DFT results

r2SCAN meta-GGA predicts that Mn₃IrCu₄ intermetallic (R3̄m) has a theoretical E_g of 0.00 eV.